Simulation summary

PBEsol predicts that an O vacancy in a stack of monoclinic HfO2(010) between TiN(001) electrodes with 7.5 more O per nm² (2.1 Å from the electrode's outer plane at interface 2, at a site bonded to 2 Hf + 1 Ti, 9.4×10¹³ per cm²) (remark: one site in one model; includes a wider rearrangement of the stack; only its sign was checked against measurements) has a shift of the electron barrier (positive if the effective work function rises) of -0.10 eV.
HSE06 predicts that an N vacancy in a stack of orthorhombic Hf0.5Zr0.5O2 between TiN(111) electrodes (electrode side of interface 1, 3.5 Å from the interface, 6 Ti neighbours, 6.3×10¹³ /cm²) (remark: one site in one model; the oxide holds a little charge at the Fermi level; run without spin; only its sign was checked against measurements) has a shift of the electron barrier (positive if the effective work function rises) of 0.03 eV.